{"formula": "Pb2La2O7", "sg": "Fd-3m", "xc": "HSE06 with spin-orbit coupling", "computed energy band gap [eV]": 2.10}
{"formula": "tetragonal RbLaFe4As4", "sg": "P4/mmm", "xc": "DFT-r2SCAN", "volume per atom [Å3/atom]": 20.9}
{"formula": "UO2Br", "sg": "Cmcm", "xc": "r2SCAN+rVV10", "maximum atomic magnetic moment μ_max [μ_B]": 0.87, "volume magnetization μ0M [T]": 0.00, "energy of the lowest non-ferromagnetic order relative to the ferromagnetic state [meV per magnetic atom]": -11}
{"formula": "NbOCl2", "sg": "P21/c", "case": "gap: HSE06, wavelength: 589, thickness: 500", "xc": "an independent-particle absorption spectrum (r2SCAN+rVV10, shifted to HSE06's gap)", "computed blueshift of the optical absorption onset from the electronic band gap [eV]": 0.27, "α(589 nm) [per μm]": 1.70, "theoretical maximum solar cell efficiency for a film 500 nm thick [%]": 12.4}
{"formula": "monoclinic CuZnS4", "sg": "P21/c", "xc": "r2SCAN+rVV10", "E_f [eV/atom]": -0.36}
{"formula": "tetragonal Cs2KTaS4", "sg": "I-42m", "xc": "DFT-PBE", "volume per atom [Å3/atom]": 36.1}
{"formula": "lorándite TlAsS2", "xc": "DFT-r2SCAN", "E_f [eV/atom]": -0.33}
{"formula": "orthorhombic EuNiGaAl3", "sg": "Cmcm", "xc": "DFT-r2SCAN", "net magnetization [μB/atom]": 0.00}